First-principles data

With HSE06, we obtain for Co on Hf's site in monoclinic HfO2 [P21/c] (charge 0, spin 5/2, about C1 symmetry, nucleus: Co with 6 O at 1.85 to 2.14 Å, part of the defect and with the most spin) (remark: not checked against measurements; a lower, rearranged state exists) a CQ(⁵⁹Co) of 166 MHz and a nuclear quadrupole coupling asymmetry η of 0.25.

Calculations on a substitutional Co dopant in silicon-I (charge -2, spin 3/2, about Td symmetry, nucleus: Co with 4 Si at 2.31 Å, part of the defect and with the most spin) with HSE06 (remark: not checked against measurements; sensitive to the k-mesh) yield a CQ(⁵⁹Co) of 0.00 MHz.